crystal; functional; remark; result
BaSnO₃(100) [Pm3̄m] grown on Ge(100) [Fd3̄m]; r2SCAN+rVV10; -; "smallest cross-interface atomic separation 1.98 Å; dipole potential step across the interface -0.932 eV"
Fm-3m TiC(100) on P63/mmc Be(0001); r2SCAN+rVV10; -; "separation work 2.46 J m-2; smallest cross-interface atomic separation 1.79 Å; Φ(TiC) − Φ(Be) -0.757 eV"
CdF₂(110) [Fm3̄m]/SnO₂(110) [P4₂/mnm], coincidence cell 3; r2SCAN+rVV10 with HSE06 band edges; -; "barrier height for holes going from CdF₂ to SnO₂ -2.34 eV; barrier height for electrons going from SnO₂ to CdF₂ 0.0293 eV"
NiO(100) [Fm3̄m] grown on RbN₃(112) [I4/mcm]; r2SCAN+rVV10; -; "separation work 0.629 J m-2; smallest cross-interface atomic separation 2.12 Å; dipole potential step across the interface 1.57 eV"
Bi(011̄5) [R3̄m]/Ba₂ZrS₄(101) [I4/mmm] interface; r2SCAN+rVV10 with HSE06 band edges; this method failed a lab check: a barrier's change between two metals on one substrate; "Schottky barrier to the conduction band -0.159 eV; Schottky barrier to the valence band 1.52 eV"
Zn₃P₂(001) [P4₂/nmc]/Si(100) [Fd3̄m]; r2SCAN+rVV10 with HSE06 band edges; -; "barrier height for holes going from Zn₃P₂ to Si -0.294 eV; barrier height for electrons going from Si to Zn₃P₂ -0.239 eV"
BaSb₂O₆(101̄2) [P3̄1m] grown on CaSb₂O₆(101̄2) [P3̄1m]; r2SCAN+rVV10; -; "separation work 2.52 J m-2; smallest cross-interface atomic separation 1.97 Å; dipole potential step across the interface -0.114 eV"
Ag₂O(110) [Pn3̄m]/GeTe(110) [Fm3̄m], coincidence cell 2; r2SCAN+rVV10 with HSE06 band edges; -; "barrier height for holes going from Ag₂O to GeTe -0.923 eV; barrier height for electrons going from GeTe to Ag₂O -0.174 eV"
Al₀.₁₂₅Ga₀.₈₇₅As₀.₈₁₂₅Sb₀.₁₈₇₅/In₀.₄₃₇₅Al₀.₅₆₂₅As heterojunction grown on GaAs(001); HSE06 with spin–orbit coupling; -; "barrier height for electrons going from Al₀.₁₂₅Ga₀.₈₇₅As₀.₈₁₂₅Sb₀.₁₈₇₅ to In₀.₄₃₇₅Al₀.₅₆₂₅As 0.0586 eV; barrier height for holes going from Al₀.₁₂₅Ga₀.₈₇₅As₀.₈₁₂₅Sb₀.₁₈₇₅ to In₀.₄₃₇₅Al₀.₅₆₂₅As 0.409 eV; computed Eg(Al₀.₁₂₅Ga₀.₈₇₅As₀.₈₁₂₅Sb₀.₁₈₇₅) 1.20 eV; computed Eg(In₀.₄₃₇₅Al₀.₅₆₂₅As) 1.67 eV"
Si(111) [Fd3̄m]/InF₃(0001) [R3̄c]; r2SCAN+rVV10 with HSE06 band edges; -; "barrier height for holes going from Si to InF₃ 5.42 eV; barrier height for electrons going from InF₃ to Si 0.100 eV"
LaOI on ZrSeS; r2SCAN+rVV10; -; "interlayer binding energy 11.3 meV/Å^2; vertical distance between the layers 3.56 Å; interlayer dipole step -0.0914 eV"
WSe₂(0001) [P6₃/mmc] grown on PrOCl(001) [P4/nmm]; r2SCAN+rVV10; -; "separation work 0.247 J m-2; smallest cross-interface atomic separation 3.56 Å; dipole potential step across the interface -0.000788 eV"
CaO(100) [Fm3̄m]/ZrGeO₄(001) [I4₁/a]; r2SCAN+rVV10 with HSE06 band edges; -; "barrier height for holes going from CaO to ZrGeO₄ 1.09 eV; barrier height for electrons going from ZrGeO₄ to CaO 0.578 eV"
orthorhombic dichromium boride; r²SCAN; -; magnetic moment 0.00 μ_B/atom
GaAs/In₀.₆₂₅Al₀.₃₇₅P heterojunction grown on GaAs(001); HSE06 with spin–orbit coupling; -; "barrier height for electrons going from GaAs to In₀.₆₂₅Al₀.₃₇₅P 0.282 eV; barrier height for holes going from GaAs to In₀.₆₂₅Al₀.₃₇₅P 0.599 eV; computed Eg(GaAs) 1.30 eV; computed Eg(In₀.₆₂₅Al₀.₃₇₅P) 2.19 eV"
SnSe(111) [Cmcm]/ScPdSb(110) [F4̄3m]; r2SCAN+rVV10 with HSE06 band edges; -; "barrier height for holes going from SnSe to ScPdSb -0.579 eV; barrier height for electrons going from ScPdSb to SnSe -0.489 eV"
GaAs(110) [F4̄3m]/Sr₃Sn₂O₇(100) [Cmcm], coincidence cell 2; r2SCAN+rVV10 with HSE06 band edges; -; "barrier height for holes going from GaAs to Sr₃Sn₂O₇ 2.28 eV; barrier height for electrons going from Sr₃Sn₂O₇ to GaAs -0.544 eV"
Ag(100) [Fm3̄m] grown on LaVO₄(010) [P2₁/c], coincidence cell 3; r2SCAN+rVV10; this method failed a lab check: work of separation; separation work 0.540 J m-2
Fm-3m Pt(111) on I4/mmm Na4OI2(001); r2SCAN+rVV10; -; "smallest cross-interface atomic separation 2.77 Å; dipole potential step across the interface 1.89 eV"
ZrS(001) [P4/nmm] grown on Y₂MoO₆(100) [C2/c]; r2SCAN+rVV10; this method failed a lab check: work of separation; separation work 0.905 J m-2
P212121 BaGeO3(001) on P21/m ZrSe3(001); r2SCAN+rVV10; -; "separation work 0.316 J m-2; smallest cross-interface atomic separation 2.97 Å; dipole potential step across the interface -0.125 eV"
Pr(0001) [P6₃/mmc] grown on Hf(0001) [P6₃/mmc]; r2SCAN+rVV10; -; "separation work 2.62 J m-2; smallest cross-interface atomic separation 3.20 Å; Φ(Pr) − Φ(Hf) -1.22 eV"
RbI(100) [Fm3̄m] grown on CaWO₄(001) [I4₁/a]; r2SCAN+rVV10; -; "separation work 0.438 J m-2; smallest cross-interface atomic separation 2.96 Å; dipole potential step across the interface -0.609 eV"
NdAlO₃(112̄0) [R3̄c] grown on SrTiO₃(110) [Pm3̄m], coincidence cell 2; r2SCAN+rVV10; -; "separation work 3.29 J m-2; smallest cross-interface atomic separation 1.90 Å; dipole potential step across the interface 0.392 eV"